DFT results

| compound | symmetry | system | method | remark | E_form [eV/atom] | observed |
|---|---|---|---|---|---|---|
| Sn3S2Se4 | C2/m | - | r2SCAN+D3(BJ) | - | -0.48 | - |
| Al2GaF9 | P-3m1 | - | DFT-LDA | - | -3.42 | - |
| SrGa2Al2 | C2/m | - | GGA-PBEsol | - | -0.33 | - |
| HfSnPt2S8 | C2/m | - | PBE+D3(BJ) | - | -0.73 | - |
| LaIn3 | Pm-3m | - | PET-OMAD-S (machine-learned potential) | - | -0.47 | formation enthalpy -49.94 kcal/mol (AuCu3 type, 298 K, DTA) |
| CdZnSeTe | R3m | - | SevenNet-l3i5 (machine-learned potential) | - | -0.57 | - |
| Sn2Ge2Te3Se | Cm | - | GGA-PBE | - | -0.20 | - |
| In2Ga3As3N2 | C2 | - | GGA-PBEsol | - | -0.17 | - |
| ZrTi2C | P6_3/mmc | - | PW91 | doubtful: it includes the strain energy of another functional's geometry | -0.48 | - |
| WPO5 | P4/nmm | - | GGA-PBE | doubtful: it includes the strain energy of another functional's geometry | -2.02 | - |
| Sr2HfRuO6 | I4/m | - | SevenNet-0 (machine-learned potential) | - | -2.60 | - |
| Sn2SSe3 | P2_1/m | 2D sheet, 1L | PET-OMAD-S+D3(BJ) (machine-learned potential) | - | -0.28 | - |
| In3PAs2 | Imm2 | - | GGA-PBEsol | - | -0.19 | - |
| Sc2Ge2SeS4 | P3m1 | - | PET-OMat-S (machine-learned potential) | doubtful: it includes the strain energy of another functional's geometry | -1.06 | - |
| cobalt monoboride | Cmcm | - | SevenNet-l3i5 (machine-learned potential) | - | -0.41 | - |
| Ga4Se3S3 | P1 | - | RPBE | doubtful: it includes the strain energy of another functional's geometry | -0.56 | - |